{"formula": "CaYAg2Ga4", "sg": "Amm2, No. 38", "case": "-3% uniaxial deformation along [100]", "xc": "DFT-r2SCAN", "largest Y–ligand distance in the first coordination shell [angstrom]": 3.794, "strain averaged over the two transverse directions [%]": 0.810}
{"formula": "YScTaNbO8", "sg": "P2, No. 3", "case": "+1% uniaxial deformation along [100]", "xc": "DFT-r2SCAN", "largest Y–ligand distance in the first coordination shell [angstrom]": 2.367, "strain averaged over the two transverse directions [%]": -0.522}
{"formula": "Y2ScAlN4", "sg": "C2/m", "case": "+1% uniaxial strain along [010]", "xc": "DFT-PBEsol", "largest Y–ligand distance in the first coordination shell [angstrom]": 2.384, "strain averaged over the two transverse directions [%]": -0.269}
{"formula": "YLu2TaO7", "sg": "Cmcm, No. 63", "case": "(001) in-plane biaxial strain of +1.5%", "xc": "DFT-HSE06", "largest Y–ligand distance in the first coordination shell [angstrom]": 2.642, "out-of-plane strain normal to (001) [%]": -0.902}
{"formula": "YNiCu", "sg": "Pmma, No. 51", "case": "(100) in-plane biaxial strain of +1%", "xc": "DFT-r2SCAN", "largest Y–ligand distance in the first coordination shell [angstrom]": 3.172, "out-of-plane strain normal to (100) [%]": -1.203}
{"formula": "CaLaY2Te4", "sg": "P2/m, No. 10", "case": "+0.8% uniaxial deformation along [001]", "xc": "DFT-r2SCAN", "largest Y–ligand distance in the first coordination shell [angstrom]": 3.141, "strain averaged over the two transverse directions [%]": -0.283}
{"formula": "Y4Co2Sn5", "sg": "C2/m, No. 12", "case": "(010) in-plane biaxial strain of +1%", "xc": "DFT-r2SCAN", "largest Y–ligand distance in the first coordination shell [angstrom]": 3.963, "out-of-plane strain normal to (010) [%]": -0.784}
{"formula": "Y4S3O4", "sg": "Amm2, No. 38", "case": "at a pressure of 3 GPa", "xc": "DFT-HSE06", "largest Y–ligand distance in the first coordination shell [angstrom]": 2.276, "(V − V_0)/V_0 [%]": -2.779}
{"formula": "Y4Co3Zn", "sg": "Pmm2, No. 25", "case": "(010) in-plane biaxial strain of +0.5%", "xc": "DFT-PBEsol", "largest Y–ligand distance in the first coordination shell [angstrom]": 3.170, "out-of-plane strain normal to (010) [%]": -0.587}
{"formula": "YAsTe", "sg": "Pnma, No. 62", "xc": "DFT-r2SCAN", "largest Y–ligand distance in the first coordination shell [angstrom]": 3.373}
{"formula": "Y6AgIn5", "sg": "Cmmm, No. 65", "xc": "DFT-r2SCAN", "largest Y–ligand distance in the first coordination shell [angstrom]": 3.797}
{"formula": "Y4GeBiSe2", "sg": "Imma, No. 74", "xc": "DFT-r2SCAN", "largest Y–ligand distance in the first coordination shell [angstrom]": 3.077}
{"formula": "Y4Sb3S", "sg": "Pmm2", "case": "+0.5% biaxial strain in the (100) plane", "xc": "DFT-r2SCAN", "largest Y–ligand distance in the first coordination shell [angstrom]": 3.141, "out-of-plane strain normal to (100) [%]": -0.411}